Computed values

Q: What does HSE06 give for a substitutional zinc impurity at the indium site (ZnIn) in Au₅InGe (P4/mmm) (1 out of 4)?
A: The density of states within about 0.4 eV of the Fermi energy is 0.264 states/eV per atom.